Computed values

Calculations on CoTa (Immm) with LDA (remark: doubtful: it includes the strain energy of another functional's geometry) yield an E_form of -0.23 eV/atom.

With SG4, we obtain for MgCdHgS3 (C2221) a bulk modulus K of 59 GPa.

With LDA, we obtain for La2NiSb (Pnma) (remark: doubtful: it includes the strain energy of another functional's geometry) an E_form of -0.75 eV/atom.

With optB88-vdW, we obtain for Th3P4-type La3Te4 (under uniaxial strain of +2% in the [110] direction) (remark: doubtful: the result may owe much to the strain of another method's geometry) a D(E) averaged from about 0.4 eV below to about 0.4 eV above EF of 0.885 states/eV per atom.